Computed values

With r2SCAN, we obtain for Mg5Zn3 (Cmmm, #65) a reflectivity at 450 nm of 86 %, a reflectivity at 550 nm of 85 %, a reflectivity at 633 nm of 85 % and a reflectivity at 650 nm of 85 %.